Computed values

Within PET-MAD-S 1.6 (machine-learned potential), Cr3B4 (Immm) (+4.5% biaxial strain in the (100) plane) is found to have an energy relative to the unstrained cell of 59.83 meV/atom and a mean in-plane stress, positive in tension of 26.29 GPa.